ωB97X-D3(BJ) run on gaseous CH3NH2 finished: dipole moment = 1.41 D
ωB97M-V//ωB97X-D3(BJ) run on gaseous CaMe2, name: dimethylcalcium finished: C 2p share of the orbital emptied by vertical ionization = 86 %, C 2s share of the orbital emptied by vertical ionization = 8 %, share of the orbital emptied by vertical ionization that lies outside the free atoms' occupied shells = 4 %, root-mean-square radius of the orbital emptied by vertical ionization = 2.3 Å
scalar-relativistic MP2 run on osmium–gold neutral-atom pair in isolation, lowest state found, E(AB) − E(A) − E(B) (remark: not checked against measurements; lacks spin-orbit coupling, which matters here) finished: interaction energy (2.2 Å apart) = -1.216 eV, interaction energy (2.4 Å apart) = -1.913 eV
binary-encounter-Bethe (BEB) theory on Hartree-Fock orbitals with an ωB97M-V threshold run on gaseous Hf(EtCp), name: (ethylcyclopentadienyl)hafnium (remark: not checked against measurements; its ionization threshold is unsure; Hartree-Fock's electronic state may differ from DFT's) finished: peak total electron-impact ionization cross section = 21.8 Å², electron energy at the peak of the ionization cross section = 66 eV
DFT (r2SCAN) run on a-Ga-Zn-O (Ga:Zn = 5:1) containing an O_i defect, charge 0, as a peroxide ion, with O bonded to Ga at 1.84 Å, and O bonded to Ga at 1.87 Å, Ga at 1.93 Å (remark: a learned potential made the glass) finished: O-O bond length = 1.486 Å, highest harmonic wavenumber of the defect's atoms, with the host held = 901 cm-1, mean Bader charge of that O = -0.70 e
optB88-vdW//r2SCAN+rVV10 run on bare Mo(110) surface, reaction Mo(C6H6)2 → C12H11Mo* + H* (by C-H scission), 1.12 nm² supercell (remark: not checked against measurements; a structure isn't fully relaxed) finished: reaction energy (from the separated reactants to the adsorbed products, with the surface annealed) = -3.68 eV
PBE0-D3(BJ)//ωB97X-D3(BJ) run on reaction ZrH2Cl(g) + e⁻ → ZrH2⁻(g) + Cl(g) (remark: not checked against measurements; a structure keeps a stray imaginary mode) finished: thermochemical threshold energy at 0 K = 4.64 eV
DD-PBE0 on HSE06 geometries run on rutile GeO2, pair made of a vacant Ge site and H in an interstitial position, charge -2, spin 1/2, about Cs symmetry, nucleus: O with 2 Ge at 1.78 Å, 2.79 Å from the atom with the most spin, mean of 2 alike finished: isotropic ¹⁷O hyperfine coupling a = -6.10 MHz, axial ¹⁷O hyperfine coupling b (A∥ = a + 2b) = -3.03 MHz, net spin on the atom (in its Voronoi cell) = 0.016 electrons